Simulation summary

r2SCAN on r2SCAN+rVV10 geometries predicts that one CH4 molecule in amorphous SiO2 of low density (at one cell's bottleneck, in a ring of 10 Si and 10 O atoms, centred 2.79 Å from the nearest atom of the undisturbed glass, closest contact H to O 2.42 Å) (remark: not checked against measurements; the glass is a bond-switching model) has an activation energy for permeation, from the gas phase to the top of the easiest path through the glass of 0.20 eV and a percolation barrier for diffusion through the glass, measured from the deepest site of 0.30 eV. PBE0-D3(BJ) on r2SCAN+rVV10 geometries gives one H2O molecule in porous low-k organosilicate glass (SiCOH) with two methyl groups per three Si atoms (simulated as Si27C18O45H54) (at the bottleneck of one simulation cell, centered 2.4 Å from the nearest atom of the unperturbed glass, shortest guest–host contact H···H 2.32 Å) (remark: the same calculation in r2SCAN+rVV10 missed its lab check on average over such films; the glass is a bond-switching model; one of the path's saddles is unconfirmed, so the barrier may be too low; a lower path may be missing) an activation energy for permeation, from the gas phase to the top of the easiest path through the glass of -0.19 eV and a percolation barrier for diffusion through the glass, measured from the deepest site of 0.27 eV.